First-principles data

Crystal	Space group	Case	Method	Result
HfZrMoAu	#99	lattice fixed to that of HfZrMoRh	r²SCAN	average nearest-neighbor distance ⟨d_NN⟩ 2.817 Å; Au-site bond length averaged over the 8 nearest neighbours 2.911 Å
Pb3Ge2SeTe4	R3m	on the lattice of Pb3Sn2SeTe4	HSE06	computed energy band gap 1.12 eV